Simulation summary

MgPd₂Sn₂ in P4/nmm, No. 129 by PBEsol (remark: doubtful) → D(E) averaged from about 0.2 eV below to about 0.2 eV above E_F 0.411 states/eV per atom